First-principles data

orthorhombic lanthanum indate in Pnma, no. 62, geometry optimized with r2SCAN
functional: r2SCANh
calculated energy band gap: 4.27 eV

cubic cesium lead trichloride in Pm3̄m, no. 221
functional: optB86b-vdW
calculated energy band gap: 2.04 eV